DFT results

AlGa2O6Sc in R3, (2-1-13) slab | r²SCAN | E_surf: 1.62 J/m²
CdInNaSb2 in P2/m, (1 0 1) slab | r2SCAN+rVV10 | E_surf: 0.42 J/m²